- monoclinic MgZn7O8 (Cm): PBEsol conduction-band effective mass 0.17 mₑ